Computed values

## Al(N(CH₃)₂)2* + ZrI₄* → Al(N(CH₃)₂)2I* + ZrI₃* on Al-terminated D0_23 ZrAl₃(110)
RPBE//rev-vdW-DF2 results
remark: this method puts whole depositions too far uphill
ΔE_rxn (species adsorbed separately): 0.18 eV

## elementary step N₂H₄* + Cl* ⟶ NH₂NH* + HCl* on Cl-precovered Ir(111) at 7.8 Cl per nm², slab area 1.03 × 10⁻¹⁴ cm² per cell
rev-vdW-DF2 results
remark: not checked against measurements; the layer rearranges into a higher form than its reference, and a lower one may exist; the search may have missed a lower arrangement of the layer
ΔE_rxn (species adsorbed separately): 0.82 eV

## Si₂H₆* → 2 SiH₃* step on MoSi₂(112) (tetragonal, Si-terminated) at an Mo precoverage of 19.4 atoms per nm², slab area 1.24 × 10⁻¹⁴ cm² per cell
optB88-vdW//rev-vdW-DF2 results
remark: not checked against measurements; the surface itself rearranges; the layer rearranges into a lower form than its reference; an adsorbed state may be short-lived; it may split as it lands
ΔE_rxn (species adsorbed separately): -1.37 eV

## reaction MoH2Cp2* + O* → MoH2(cyclo[CCHCHCHCH])(Cp)* + OH* on Mo(110)
optB88-vdW//rev-vdW-DF2 results
remark: this method puts whole depositions too far uphill; an adsorbate's ring lies on the surface, and has nearly left its metal
ΔE_rxn (species adsorbed separately): 0.36 eV

## Al(C₂H₅)₃Cl* → Al(C₂H₅)₃* + Cl* on η2-CuAl(001) (Al/Cu-terminated, axis convention b < c < a)
rev-vdW-DF2 results
remark: this method puts whole depositions too far uphill
ΔE_rxn (species adsorbed separately): -0.18 eV

## SiClI* → SiI* + Cl* on the Sc/Si-terminated ScSi(010) surface (lattice constants c < a < b)
RPBE//rev-vdW-DF2 results
remark: not checked against measurements
ΔE_rxn (species adsorbed separately): -1.52 eV

## the reaction Si2H6* → SiH3SiH2* + H* on Ni/Si-terminated NiSi(111) precovered with 1.9 (Cp) per nm², 1.54 nm² cell
RPBE//rev-vdW-DF2 results
remark: not checked against measurements
ΔE_rxn (species adsorbed separately): -1.33 eV

## Si(110) with one H on each top Si atom, etch step (*Si)(*SiH)SiI2 + I(g) → (*Si)SiI3 + *SiH• (I• breaking the Si-Si chain bond; once the site has reacted with 1 HI), periodic surface cell, 1.25 nm² in area
r2SCAN+rVV10 results
remark: not checked against measurements; other bonds change too; without the halogen atom's spin-orbit coupling
reaction energy with the separated reactants as the zero of energy: -1.74 eV

## amorphous sp²-bonded BN, reaction B-N + HCl → B-Cl + H-N of one molecule with one B-N bond, at one 1.46 Å bond picked as typical, with the attacked B bonded to 3 N, and the leaving N to 3 B at angles of 121° and 129° to the bond
r2SCAN+rVV10 results
remark: this method missed its lab check on reaction energies; the glass is a bond-switching model; the molecule splits at another bond first
ΔrE relative to the infinitely separated molecule and glass, negative if exoergic: 0.08 eV

## β-Si3N4(0001) with 6.0 NH2 and 6.0 NH per nm², etch step (*N)2(*NH)Si(SH) + HF(g) + H2O(g) → (*N)2SiF(SH) + *NH2 + H2O(g) (HF breaking the Si-N back bond (to *NH), with H2O as the proton's relay), 1.50 nm² cell
rev-vdW-DF2//r2SCAN+rVV10 results
remark: not checked against measurements; other bonds change too
reaction energy from separated reactants to separated products at the most favorable site found: 1.24 eV

## NH₂* → NH* + H* on Ru/Si-terminated CsCl-type RuSi(110) with 14.4 Si/nm² preadsorbed, slab area 0.97 × 10⁻¹⁴ cm² per cell
RPBE//rev-vdW-DF2 results
remark: not checked against measurements; the surface itself rearranges
ΔE_rxn (species adsorbed separately): -0.09 eV

## H-transfer step from adsorbed AlH₃ to the Pt(111) surface, AlH₃* → AlH₂* + H*
r2SCAN+rVV10//rev-vdW-DF2 results
remark: this method puts whole depositions too far uphill; a bond is so stretched that an adsorbate may be little more than its pieces
ΔE_rxn (species adsorbed separately): -0.30 eV

## a-C:H network whose H atomic fraction is 36% (represented by C₉₆H₅₄), reaction C=C + HCl → C(Cl)-CH of one molecule with one C=C bond, at one 1.37 Å bond picked for a low product, with the attacked C bonded to 1 H and 2 C, and the double bond's other C to 3 C at angles of 108° and 127° to the bond
r2SCAN on r2SCAN+rVV10 geometries results
remark: the same calculation in r2SCAN+rVV10 missed its lab check on reaction energies; the glass is a bond-switching model
ΔrE relative to the infinitely separated molecule and glass, negative if exoergic: -1.34 eV

## cleavage of SiH₂Cl₂* into SiH₂Cl* + Cl* on a NbSi₂(101̄2) slab terminated by Si and pre-covered by 7.8 CH₃ per nm², slab area 1.53 × 10⁻¹⁴ cm² per cell
RPBE//rev-vdW-DF2 results
remark: not checked against measurements; the surface itself rearranges; it may split as it lands; the layer rearranges into a higher form than its reference, and a lower one may exist; may include a further rebuilding of the surface
ΔE_rxn (species adsorbed separately): 0.64 eV

## reaction Zr(CH3O)(MeCp)2(CH3)* → Zr(CH3O)(MeCp)2(CH2)* + H* on Si-terminated ZrSi2(021) (axes c < a < b)
RPBE//rev-vdW-DF2 results
remark: this method puts whole depositions too far uphill
ΔE_rxn (species adsorbed separately): -0.50 eV

## the reaction CHOH* → HCO* + H* on Si/Ti-terminated C54-TiSi2(131) (axes a < b < c)
r2SCAN+rVV10//rev-vdW-DF2 results
remark: not checked against measurements
ΔE_rxn (species adsorbed separately): -0.75 eV

## NiN* dissociation to Ni* and N* on the Al-terminated NiAl(100) surface
optB88-vdW//rev-vdW-DF2 results
remark: this method puts whole depositions too far uphill
ΔE_rxn (species adsorbed separately): -0.99 eV

## surface reaction Al(CH₃)(ads) + H(ads) → Al(ads) + CH₄(ads) on Al-terminated Ni₂Al₃(101̄1)
optB88-vdW//rev-vdW-DF2 results
remark: this method puts whole depositions too far uphill
ΔE_rxn (species adsorbed separately): 0.31 eV

## H abstraction from HCOOH* forming COOH* and H* on Rh(111) functionalized with 1.9 acac per nm², 1.57 nm² cell, acac: acetylacetonate
optB88-vdW//rev-vdW-DF2 results
remark: not checked against measurements
ΔE_rxn (species adsorbed separately): -0.70 eV

## reaction SiH₂I₂* → SiHI₂* + H* on Ni-terminated δ-Ni₂Si(100) (axes b < a < c) precovered with 5.7 CO per nm², slab area 1.05 × 10⁻¹⁴ cm² per cell
optB88-vdW//rev-vdW-DF2 results
remark: not checked against measurements; the layer rearranges into a higher form than its reference, and a lower one may exist; it may split as it lands
ΔE_rxn (species adsorbed separately): -0.22 eV

## conversion of the ring species cyclo[C(CHC)CHCHCHCH]* to cyclo[C(CC)CHCHCHCH]* with release of H* onto Al/Ru-terminated RuAl(110)
RPBE//rev-vdW-DF2 results
remark: not checked against measurements
ΔE_rxn (species adsorbed separately): 0.13 eV

## a-Si:H (10% H, H₁₂Si₁₀₈ cell), reaction Si-Si + H2S → Si-SH + H-Si of one molecule with one Si-Si bond, at one reaction site screened for a low transition-state energy, with a 2.35 Å bond, first shell of attacked Si: 4 Si, of leaving Si: 4 Si at 99°, 104° and 119° from that bond
rev-vdW-DF2 on r2SCAN+rVV10 geometries results
remark: the same calculation in r2SCAN+rVV10 missed its lab check on reaction energies; a learned potential made the glass; other bonds change too; some cells of the glass have a lower form
ΔrE relative to the infinitely separated molecule and glass, negative if exoergic: -0.35 eV

## reaction HfCp2Cl2* + Si* → HfCp2Cl* + SiCl* on Si-terminated HfSi(210) (axes b < c < a)
rev-vdW-DF2 results
remark: this method puts whole depositions too far uphill
ΔE_rxn (species adsorbed separately): 0.49 eV

## α-cristobalite SiO₂(101) with a single-silanol density of 4.9 nm⁻², reaction Al-O-H* + Sn(NMe2)4 → Al-O-Sn(NMe2)3* + HNMe2 (next cycle's ligand exchange; following O-H* + AlMe3 → O-AlMe2* + CH4 and then O-AlMe2* + H2O → O-AlMe(OH)* + CH4 and then O-AlMe(OH)* + H2O → O-Al(OH)2* + CH4; the grafted Al is bonded to one O and one OH of the surface), simulation box cross-sectional area: 1.63 nm2
HSE06-D3(BJ)//r2SCAN+rVV10 results
remark: not checked against measurements; the starting surface has a lower form
reaction energy with reactants and products at infinite separation: -1.29 eV
reaction energy from separated reactants to separated products at the most favorable site found: -1.48 eV
energy change on going from infinitely separated reactants to surface-bound products, before any desorb: -1.98 eV
energy required to desorb the gaseous product: 0.69 eV